[PBE0@PBE] monoclinic AlAs4Ga3 [Cm]: calculated E_g = 2.18 eV; vs measured: Ga0.75Al0.25As (alloy, F-43m): band gap = 1.81 eV (film, 300 K, direct, reflectivity)
[PBE] rhombohedral MoNaO2 [R-3m]: density of states N(E) averaged over approximately E_F ± 0.2 eV = 0.262 states/eV per atom, mean carrier speed at the Fermi energy = 6.339 10⁵ m/s
[rev-vdW-DF2] monoclinic S4SnZr [P2/m], ultrathin sheet, 2L: E_vac − E_VBM = 6.73 eV
[vdW-DF-C09] FeB-type SiTi(001) surface, d_slab = 5.0 Å: work function = 4.17 eV
[PBE] WMoC [P21212], (001) surface, 18.1 Å film: density of states N(E) averaged over approximately E_F ± 0.2 eV = 0.583 states/eV per atom
[r2SCAN] 1H-CaAlSi [P-6m2], (11-20) surface, 8.4 Å film: density of states N(E) averaged over approximately E_F ± 0.2 eV = 0.479 states/eV per atom
[rev-vdW-DF2] hexagonal TaTe4W [P-6m2], O_i^0 center, 24-atom supercell: density of states N(E) averaged over approximately E_F ± 0.4 eV = 0.434 states/eV per atom
[PBEsol] orthorhombic GeSi(100) surface [Pmma], 9.8-Å-thick slab passivated with hydrogen: slab thickness between the outermost non-H nuclei = 7.863 Å, closest contact distance among atoms other than hydrogen = 2.346 Å
[LDA] rhombohedral Cl2YZr [R3m]: V/N = 23.2 Å³/atom
[HSE06] MgZnO2 [R-3m], neutral Mg-on-Zn antisite, 52-atom cell: calculated largest gap near E_F = 4.559 eV, calculated E_gap (HOMO-LUMO) = 4.559 eV; vs measured: Mg0.5Zn0.5O (alloy): band gap = 4.5 eV (film, metastable solid solution)
[rev-vdW-DF2] trigonal Ga4S3Se [P3m1], at a (0001) biaxial strain of -0.8%: cell parameter a = 3.620 Å, unit-cell parameter c = 15.74 Å
[PBEsol] orthorhombic AgAu2Sn(010) surface [Cmcm], d_slab = 10.2 Å: avg. NN distance r_NN = 2.884 Å, geometric slab thickness excluding atomic radii = 8.070 Å, shortest interatomic distance = 2.874 Å
[MACE-MPA-0 (machine-learned potential)] trigonal Co3Cu2 [P-3m1]: arithmetic mean of the Voigt and Reuss shear moduli = 66.05 GPa, VRH Young's modulus = 174.4 GPa, stiffness matrix element C11 = 264.3 GPa, stiffness matrix element C12 = 135.9 GPa, stiffness matrix element C13 = 88.12 GPa, stiffness matrix element C33 = 304.8 GPa
[PET-MAD-S 1.6 (machine-learned potential)] tetragonal CGeSi2 [P-4m2] (remark: doubtful: the cell and its end members may not have kept one structure): formation energy referenced to the F-43m phases of SiC and SiGe = 436.5 meV per atom
[r2SCAN] MgCdO2 [P4/mmm] (remark: doubtful): formation energy referenced to the Fm-3m phases of MgO and CdO = 166.9 meV per atom
[PET-OMAD-S (machine-learned potential)] monoclinic MoSi2Ti(110) surface [P21/m], d_slab = 9.2 Å: surface energy σ = 2.17 J/m2
[MACE-MPA-0 (machine-learned potential)] Si(001) surface, 10.9-Å-thick slab passivated with hydrogen: excess energy per unit surface area vs. the bulk and free H2 molecules = 0.526 J/m2
[GLLB-SC] monoclinic SSe3W2 [C2/m]: calculated E_g^dir = 1.819 eV
[PBE+D3(BJ)] VNbSe4 [P-6m2], neutral V vacancy, 24-atom cell: density of states N(E) averaged over approximately E_F ± 0.4 eV = 0.704 states/eV per atom, total spin magnetic moment of the cell = 0.003 Bohr magnetons, highest spin moment of any atom = 0.000 Bohr magnetons
[LDA] Si4CGe3 [R3m]: density of states N(E) averaged over approximately E_F ± 0.4 eV = 0.065 states/eV per atom
[r2SCAN] cubic AuPt7 [Fm-3m]: density of states N(E) averaged over approximately E_F ± 0.4 eV = 1.222 states/eV per atom, max. Γ phonon freq. (computed cell) = 194.2 cm-1
[PBE] trigonal Al2GaP3(11-20) surface [P3m1], d_slab = 3.9 Å: E_vac − E_VBM = 5.87 eV
[SCAN] AlSb [F-43m], (110) surface, 4.4 Å film: surface energy σ = 0.57 J/m2
[r2SCAN] hexagonal BrNNa2 [P-6m2], C_N center, 1 in every 8 substituted: density of states N(E) averaged over approximately E_F ± 0.4 eV = 0.274 states/eV per atom